r2SCAN+rVV10 run on HoRh3Ge7(11-26) surface [R-3c, #167] finished: E_surf = 1.46 J m⁻²
r²SCAN run on ZnSiAsP [I212121], (101) surface finished: E_surf = 0.95 J m⁻²
r²SCAN run on HoNiCu4 [P-6m2], (0001) surface, no spin finished: E_surf = 1.73 J m⁻²
r²SCAN run on NbSbO5 [Cc], (110) surface (remark: perhaps lowered by a distortion) finished: E_surf = 0.86 J m⁻²
r2SCAN+rVV10 run on LuWN2(010) surface [Pnma, #62] finished: E_surf = 2.79 J m⁻²
r2SCAN+rVV10 run on BaGa2Se4(011) surface [Cccm, #66] finished: E_surf = 0.37 J m⁻²
r²SCAN run on TbAu2Si2(112) surface [I4/mmm, #139] finished: E_surf = 1.07 J m⁻²
r²SCAN run on Dy2Fe14Al3 [R3m], (0001) surface finished: E_surf = 2.05 J m⁻²
r²SCAN run on GdCo3ZnB(10-11) surface [P6/mmm, #191] finished: E_surf = 1.95 J m⁻²
LDA run on Ni5Rh4 [I4/mmm], (211) surface finished: E_surf = 2.83 J m⁻²
r2SCAN+rVV10 run on Hg3ZnSe4 [I-42m], (001) surface finished: E_surf = 0.29 J m⁻²
r2SCAN+rVV10 run on Ta2Se3(10-1) surface [P2_1/m, #11] finished: E_surf = 0.33 J m⁻²
r²SCAN run on spinel AgIn5S8(310) surface (remark: perhaps lowered by a distortion) finished: E_surf = 0.49 J m⁻²
r²SCAN run on sulvanite-type copper tantalum telluride(111) surface (remark: may be polar) finished: E_surf = 0.60 J m⁻²
r2SCAN+rVV10 run on Cu5Si2 [Cmcm], (010) surface finished: E_surf = 1.43 J m⁻²
r2SCAN+rVV10 run on NbI3Cl(100) surface [C2/m, #12] finished: E_surf = 0.14 J m⁻²